DFT results

Formula; Symmetry; Case; Theory; Remark; Result
amorphous InGaZnO4 quenched at 270 K/ps; -; "O atom (bonded to 2 Ga and 1 Zn; 3.87 Å from the defect) at an O vacancy (charge 0; the missing O was bonded to 2 In and 1 Zn; nearest metals Zn at 1.7 Å, In at 1.8 Å, In at 2.3 Å, Ga at 3.2 Å and Ga at 3.2 Å)"; LAK on r2SCAN geometries; "such values missed their lab check; a learned potential made the glass"; nuclear quadrupole coupling constant C_Q of ¹⁷O 5.35 MHz
w-aluminum nitride; -; point defect Y(Al), in its lowest form at each charge; HSEsol; not checked against measurements; "relaxation volume of the defect with charge +1, electron chemical potential at the VBM 11.9 Å^3; relaxation volume at charge +1, Fermi level at the bottom of the conduction band 18.7 Å^3; strain derivative of the defect formation energy, dE_f/dε, for biaxial tension in the (001) plane, q = +1, E_F at the VBM -178 meV/%; rate of change of the formation energy with uniaxial-stress tensile strain along [100], q = +1, Fermi energy at the valence band edge, lowest value over orientations -68 meV/%; upper limit over orientations of the formation energy vs. tensile strain slope, uniaxial stress along [100], charge +1, Fermi energy at the valence band edge -53 meV/%"
SiO2/Si0.75Ge0.25(110) system with the in-plane lattice parameter fixed to that of Si; -; "O atom (bonded to 2 Si at 1.63 to 1.67 Å with an angle of 127°; 3.2 Å from the defect's centre; 0.9 Å into the amorphous SiO2 from the interface) at a Si dangling bond (backed by two Si and one Ge) (charge 0; spin moment 1 μB; 0.9 Å into the Si0.75Ge0.25 from the interface) in a stack"; PBEsol ΔSCF on HSE06 geometries; "atoms' shifts narrowly missed their lab check; one small model of the interface"; "O 1s ΔBE (initial-state part, ref. mean BE inside a-SiO2 without the defect) 0.02 eV; final-state relaxation component of the oxygen 1s photoemission shift from the average line inside the amorphous SiO2 before the defect is introduced -1.10 eV"
MeOH adsorbed on bare rutile TiO2(110); -; coverage 0.87 per nm², intact; RPBE-D3//r2SCAN+rVV10; depends on the slab's thickness; adsorption energy (negative if bound) -1.10 eV
bare Mo(110) slab; -; "reaction Hhfac → C5HF6O2* + H* (by C-H scission; Hhfac = hexafluoroacetylacetone (enol)), 1.12 nm² cell"; RPBE//r2SCAN+rVV10; not checked against measurements; ΔE, separated reactants → adsorbed products, annealed surface -1.41 eV
Si3N4; P63/m; β-Si3N4-type structure, in uniaxial strain normal to (10-10), lateral lattice held; RPBE; -; "true stress at 1.2% tensile strain 4.69 GPa; true stress at 3% tensile strain 11.5 GPa; true stress at 6% tensile strain 22.1 GPa; true stress at 9% tensile strain 31.6 GPa; true stress at 12% tensile strain 39.7 GPa; true stress at 15% tensile strain 45.9 GPa"
a-SiO2 with 1.4 free OH/nm²; -; ligand transfer O* + NbCl5 → O-NbCl4* + Cl*, which hands Cl to a top Si atom (originally bonded to 4 O), 1.45 nm² cell; HSE06-D3(BJ)//r2SCAN+rVV10; "not checked against measurements; a higher saddle may lie on the way; a lower path may exist; one patch of a glass that a learned potential made; the site is in a strained three-membered ring; the surface is metastable, as it has a lower form"; "ΔE‡ relative to the adsorbed state 0.93 eV; apparent activation barrier relative to the separated reactants -0.12 eV; activation barrier in the reverse direction 1.77 eV; overall activation energy, taken as the largest climb from any state to a later one 0.93 eV"
4-monolayer-thick WSe2 film stacked AbA/BcB/AbA/BcB from bottom to top; -; sites lettered from the bottom, anions in capitals; HSE06 on r2SCAN+rVV10 geometries; not checked against measurements; "ΔV (electrostatic potential averaged over atomic sites, layer 2 − layer 1, counted from the bottom) -35.6 mV; ΔV (electrostatic potential averaged over atomic sites, layer 3 − layer 2, counted from the bottom) 43.3 mV; ΔV (electrostatic potential averaged over atomic sites, layer 4 − layer 3, counted from the bottom) -50.8 mV"
adsorbed cyclo-CH2CH2CH2CH2CHCH on the (111) surface of iridium; -; -; optB88-vdW//rev-vdW-DF2; the same calculation in rev-vdW-DF2 missed its lab check on binding energies; "ΔG_ads (harmonic approximation, 200 °C, 10 Pa) 0.01 eV; ΔG_ads (harmonic approximation, 300 °C, 10 Pa) 0.29 eV; ΔG_ads (harmonic approximation, 400 °C, 10 Pa) 0.57 eV"
freestanding (110)-oriented tetragonal HfO2 (P42/nmc) thin film with a thickness of 6 cation layers; -; indexed on a 3.6 × 3.6 × 5.2 Å cell, with 2 HF taken up on each face per 26 Å² cell; r2SCAN on r2SCAN+rVV10 geometries; "not checked against measurements; it may have no barrier to the lower form; only metastable"; "surface formation energy (mean of both faces, relative to the crystal and free HF at 0 K) -1.13 J/m²; excess energy over the bulk monoclinic (P21/c) polymorph and free HF molecules at 0 K -158.7 meV per cation"
2×1-reconstructed Si(001) with rebonded SB steps, otherwise H-terminated; -; reaction Br* + H* → HBr(g) (recombinative desorption) at the two atoms of the upper terrace's last dimer (Ge-Br and Ge-H), 4.73 nm² cell; rev-vdW-DF2//r2SCAN+rVV10; "r2SCAN+rVV10 missed its lab check on barriers; a lower path may exist; the saddle may be that of another motion"; "forward activation energy 1.74 eV; E_b,rev referenced to the adsorbed products 0.03 eV; overall activation energy, largest rise from any state to a later one, with desorption included 2.02 eV"
zirconium nitride; Fm-3m; Co diffusing by the vacancy mechanism, on Zr's site, paired with a vacancy of Zr, rich limits set by the pure elements or spontaneous vacancies, ignoring other compounds; optB86b-vdW on r2SCAN geometries; "the same calculation in r2SCAN missed its lab check; diffusion in real samples may be far faster"; "Q with thermal equilibrium vacancies (Zr-rich limit) 5.40 eV; Q with thermal equilibrium vacancies (N-rich limit) 2.58 eV"
bare Co(0001); -; reaction MoO2Cl2 → MoOCl2* + O*, 0.84 nm² cell, gas at 10 Pa; transition-state theory on r2SCAN+rVV10; "this method missed its lab check on sticking probabilities; with estimated vibrations"; "log10 A (s⁻¹), reaction from the adsorbed state, 250 °C 13.2; log10 of the rate constant from the adsorbed state in s⁻¹ at 250 °C 5.5"
3C-SiC; F-43m; interstitial Ta, with the pure elements as reservoirs; r2SCAN with HSE06 band edges; "a lower state may be missing; an unsure finite-size correction; not checked against measurements"; "defect formation energy at mid-gap 9.41 eV; equilibrium charge state for a mid-gap Fermi level 3 e"
the reaction CH2C(C)CH* → CH2CC* + CH* on Si-terminated tetragonal MoSi2(112); -; -; optB88-vdW//rev-vdW-DF2; "not checked against measurements; the surface itself rearranges"; reaction energy relative to isolated adsorbed species, without coadsorbate interactions 0.54 eV
unmodified platinum (111); -; ordered monolayer of the thiol C12H10S (R-SH → RS* + ½ H2, R = biphenyl-4-yl); optB88-vdW on rev-vdW-DF2 geometries; this kind of calculation missed its lab check; energetically most favorable coverage on a per-molecule basis (out of 3.75, 4.28 and 5) 3.75 molecules/nm²
originally adsorbate-free Si(100) with buckled dimer rows in p(2×2) order, with 1.7 Cl nm⁻² added by adsorption; -; reaction 1/2 Cl2(g) → Cl(surface), 1.18 nm² cell; rev-vdW-DF2//r2SCAN+rVV10; r2SCAN+rVV10 missed its lab check on metals; mean energy change of the reaction on going from zero to this coverage -2.60 eV
SiI2 on the Si-terminated (111) surface of CoSi2; -; -; r2SCAN+rVV10//rev-vdW-DF2; the same calculation in rev-vdW-DF2 missed its lab check on binding energies; "ΔG_ads (harmonic approximation, 200 °C, 10 Pa) -1.53 eV; ΔG_ads (harmonic approximation, 300 °C, 10 Pa) -1.25 eV; ΔG_ads (harmonic approximation, 400 °C, 10 Pa) -0.98 eV"
wurtzite-structure AlN with an overall cation-site B fraction of 16.7% and the dopants placed only in every other basal plane; -; stress-free, Al40B8N48 cell; r2SCAN+rVV10; not checked against measurements; "lattice parameter a 3.042 Å; c-axis lattice constant 4.830 Å"
Cu(111) under a methylated silica monolayer that faces it with 4 methyl groups per Si8O12 cell; -; a model of a low-k dielectric; r²SCAN; "not checked against measurements; an idealized interface"; adhesion energy 0.053 J/m²
SrMg2Pd; Cmcm; r2SCAN structure, axes a < c < b; r²SCAN; -; average carrier speed at the Fermi level 6.49 ×10⁵ m/s
gaseous Ag(OH); -; name: hydroxosilver; ωB97X-D3(BJ); -; d(Ag–O) 2.014 Å
an O vacancy with added NH near the interface of amorphous HfO2 on amorphous In2O3; -; 2.4 Å into the amorphous In2O3 from interface 1; HSE; one site in one model; total spin moment in charge state 0 0.00 Bohr magnetons
additional F atom in a-Ta4N5; -; mean over cells, most stable site half filled in equilibrium with ideal F2 gas; r²SCAN; "not checked against measurements; a most stable site has a host atom moved to another place, and a lower one may have been missed; a learned potential made the glass"; "log₁₀(P_gas/1 bar) at T = 25 °C -141.3; log₁₀(P_gas/1 bar) at T = 100 °C -111.2; log₁₀(P_gas/1 bar) at T = 400 °C -57.9"